CoMn in P3m1, (10-10) plane strained biaxially by -2.4% by PBEsol => net spin moment 0.49 μB per atom
LaMnAl6 in P4/mmm, FM by r2SCAN+rVV10 => net spin moment 0.37 μB per atom